Computed values

Q: What does HSE06 + SOC give for the InP<sub>0.625</sub>Sb<sub>0.375</sub>–CdSe heterointerface grown on InP<sub>0.4375</sub>Sb<sub>0.5625</sub>(110)?
A: The valence band discontinuity ΔE<sub>v</sub> (positive if higher in InP<sub>0.625</sub>Sb<sub>0.375</sub>) is 0.974 eV, the calculated energy gap of InP<sub>0.625</sub>Sb<sub>0.375</sub> is 0.214 eV and the calculated energy gap of CdSe is 1.238 eV.